## Ga₂CuPtCa(100) surface in P4/nmm, thickness t = 6.4 Å
HSE06 hybrid DFT results
remark: doubtful
density of states N(E) averaged over approximately E_F ± 0.2 eV: 0.307 states/eV per atom

## CoMo₅Nb₆ in Immm
DFT (PBEsol) results
softest optical mode frequency at q = 0 (negative if unstable): 131.5 cm^-1

## AgLiBi₂Ba₂S₂Se₄ in Amm2
SCAN results
remark: doubtful: it includes the strain energy of another functional's geometry
E_mix (ref. BaBiLiSSe₂ and BaBiAgSSe₂, both Cmcm): -1.372 meV/atom

## Y3Ru4Sb in C2/m
PBEsol+DMFT results
largest persistent d-electron local moment in the paramagnet: 0.060 μB
highest instantaneous on-site magnetic moment of the d electrons: 1.443 μB
quasiparticle mass enhancement factor m*/m_b: 1.116

## Zn₄SeSTe₂ in I4̄
SG4 results
average volume per atom: 24.1 Å^3/atom

## Zn6S5Se in P31m, neutral Zn vacancy (site 1 of 3), 36-atom cell, from the pure elements
MACE-MPA-0 (machine-learned potential) results
defect formation enthalpy ΔH_f: 3.15 eV

## MgAu5As in P4/mmm
r2SCAN meta-GGA results
density of states N(E) averaged over approximately E_F ± 0.4 eV: 0.353 states/eV per atom

## In₈Au(100) surface in I4/mmm, thickness t = 14.7 Å
r2SCAN meta-GGA results
⟨d_NN⟩: 3.094 angstrom
geometric slab thickness excluding atomic radii: 12.94 angstrom
shortest interatomic contact: 2.946 angstrom

## ScSiSe₃, silicon-site germanium in a sheet, 1/8 substitution
HSE06 hybrid DFT results
computed largest eigenvalue gap in the neighborhood of the Fermi level: 2.153 eV
computed energy gap between occupied and unoccupied states: 2.153 eV

## NiNa₂Se₂ in Cmc2₁
DFT (PBEsol) results
formation energy per atom: -0.72 eV per atom

## Al₃Sc₂La(110) surface in P4/mmm, thickness t = 4.9 Å
mBEEF results
remark: doubtful: it includes the strain energy of another functional's geometry
surface energy: 1.02 J m-2

## Rh₃MnHf₄(110) surface in P4/mmm, thickness t = 11.4 Å
r2SCAN meta-GGA results
density of states N(E) averaged over approximately E_F ± 0.2 eV: 0.538 states/eV per atom

## Zn₁₂Lu in C2/m, zinc-site gallium (10-fold site), 1/24 substitution
HSE06 hybrid DFT results
density of states N(E) averaged over approximately E_F ± 0.4 eV: 0.187 states/eV per atom

## MnP-type PdGe(110) surface in Pnma, thickness t = 4.5 Å
r²SCAN+SOC results
remark: doubtful: the average over energy may be far from the value at the Fermi level itself, and can even change the other way
density of states N(E) averaged over approximately E_F ± 0.2 eV: 0.390 states/eV per atom

## NbRu3Al2 in P4/mmm
BEEF-vdW results
density of states N(E) averaged over approximately E_F ± 0.4 eV: 0.473 states/eV per atom

## Sr2TeBr2 in P-3m1, (11-20) surface, 9.5 Å film
HSE12 results
CBM depth below vacuum: 1.91 eV

## BiSn₃Au₆ in Cmc2₁
HLE17 results
density of states N(E) averaged over approximately E_F ± 0.4 eV: 0.345 states/eV per atom

## SnPb₅S₃Se₃ in P3m1
PET-OMAD-S (machine-learned potential) results
formation energy per atom: -0.52 eV per atom

## Au₃O₄(010) surface in P2₁/c, thickness t = 13.6 Å
r²SCAN+rVV10 results
surface energy: 1.12 J m-2

## Ga₄Fe₄Y₃ in I4̄2m, neutral missing yttrium atom, 33-atom supercell, elemental reference states
MACE-MPA-0 (machine-learned potential) results
defect formation enthalpy ΔH_f: 2.52 eV

## In₃PAs₂ in P2₁, indium-site tin (site 2 of 3), 1/12 substitution
r2SCAN meta-GGA results
a: 4.306 angstrom
cell parameter along the b axis: 6.992 angstrom
c-axis length: 11.29 angstrom
average distance from the dopant site to its 4 nearest neighbors: 2.654 angstrom
ΔV_atom/V_atom: 1.076 %

## ilmenite TiNiO₃ in R3̄, titanium-site phosphorus, 1/8 substitution
TASK results
remark: not the ground state
net magnetic moment of the simulation cell (spin only): 15 μB
largest on-site spin moment: 1.654 μB

## SeO₃ in R3̄c
DD-r²SCANH results
computed electronic band gap: 2.14 eV

## Ni₄GdAs₂(100) surface in P4₂/mnm, thickness t = 7.2 Å
DFT (PBEsol) results
vacuum work function: 4.66 eV